{"formula": "CaHOF", "sg": "R3m", "case": "+1.6% biaxial strain in the (0001) plane, other dimensions held", "xc": "PBEsol", "remark": "without LO-TO splitting", "ω_max(Γ) [1/cm]": 3454}
{"formula": "BaYZn2Ge2", "sg": "P-3m1", "xc": "vdW-DF3-opt2", "electronic density of states near the Fermi level (within about 0.2 eV) [states/eV per atom]": 0.602}
{"formula": "K2Mg3SnP4", "sg": "C222", "xc": "r2SCAN", "remark": "doubtful", "conduction-band effective mass [m_0]": 0.35}
{"formula": "RhAg2Zn4", "sg": "I4/mmm", "xc": "r2SCAN", "electron-phonon resistivity at 300 K [micro-ohm cm]": 21}
{"formula": "Al4ZrTiO10", "sg": "Amm2", "xc": "HSE06", "calculated band gap E_g [eV]": 5.0}
{"formula": "La2Rh", "sg": "P-3m1", "xc": "vdW-DF", "electronic density of states near the Fermi level (within about 0.2 eV) [states/eV per atom]": 1.127, "mean carrier speed at the Fermi energy [10⁵ m/s]": 3.322, "orientationally averaged unscreened plasma frequency [eV]": 3.623, "ab-plane unscreened plasma frequency [eV]": 3.651, "c-axis Drude plasma frequency [eV]": 3.565, "direction-averaged ρλ [10⁻¹⁶ Ω m²]": 15.46}
{"formula": "Fe2CoB2", "sg": "P2/m", "xc": "HSE06", "volume per atom [Å³ per atom]": 9}
{"formula": "FeB-type HfSi", "sg": "Pnma", "xc": "r2SCAN", "electronic density of states near the Fermi level (within about 0.2 eV) [states/eV per atom]": 0.204, "relative energy vs. the Cmcm polymorph [meV atom⁻¹]": -3.84}
{"formula": "SrYIr4", "sg": "F-43m", "case": "on the lattice of CaYIr4", "xc": "N12-SX", "calculated band gap E_g [eV]": 0.0}
{"formula": "Sn2Ge2SeTe3", "sg": "R3m", "xc": "rVV10", "volume per atom [Å³ per atom]": 30}
{"formula": "BeCu2GeSe3S", "sg": "Cm", "xc": "SOGGA", "calculated band gap E_g [eV]": 0.0}
{"formula": "W3Se2Te4", "sg": "P-6m2", "case": "-0.8% uniaxial strain along [0001]", "xc": "HISS", "calculated minimum direct band gap [eV]": 0.575}
{"formula": "ScTa2Ru3", "sg": "P4/mmm", "xc": "optB88-vdW", "electronic density of states near the Fermi level (within about 0.2 eV) [states/eV per atom]": 0.709}
{"formula": "CrIrAu2", "sg": "P4/mmm", "xc": "PBEsol", "net spin moment [μB per atom]": 0.8}
{"formula": "SrLaZnNbO6", "sg": "P1", "case": "on the lattice of BaLaZnNbO6", "xc": "PBEsol", "remark": "without LO-TO splitting", "ω_max(Γ) [1/cm]": 727}
{"formula": "Hf4PbGeAs6", "sg": "I-42m", "xc": "rev-vdW-DF2", "electronic density of states near the Fermi level (within about 0.4 eV) [states/eV per atom]": 0.398}